Calculated properties

formula  space group  theory  result
ZrNiAs  No. 187  DFT-r2SCAN  free-carrier plasma energy without interband screening 4.19 eV; lowest bare plasma energy over all polarisations 4.02 eV; lowest plasmon frequency 17.45 eV; solar absorptance at zero transmittance 52 %; VLT (10 nm film) 28 %; width of the energy range where the principal components of Re ε differ in sign 0.00 eV
Ti3Ni2IrGa3  No. 189  DFT-r2SCAN  free-carrier plasma energy without interband screening 2.35 eV; lowest bare plasma energy over all polarisations 1.33 eV; lowest plasmon frequency 16.69 eV; solar absorptance at zero transmittance 46 %; VLT (10 nm film) 15 %; width of the energy range where the principal components of Re ε differ in sign 0.00 eV
Sc2Mg2Pd  No. 139  DFT-r2SCAN  free-carrier plasma energy without interband screening 4.29 eV; lowest bare plasma energy over all polarisations 3.01 eV; lowest plasmon frequency 11.53 eV; LSPR quality factor −ε′/ε″ (λ = 633 nm) 0.60; solar absorptance at zero transmittance 38 %; VLT (10 nm film) 37 %
Pt4In  No. 87  DFT-r2SCAN  free-carrier plasma energy without interband screening 3.98 eV; lowest bare plasma energy over all polarisations 3.81 eV; lowest plasmon frequency 22.93 eV; LSPR quality factor −ε′/ε″ (λ = 633 nm) 0.36; solar absorptance at zero transmittance 35 %; VLT (10 nm film) 18 %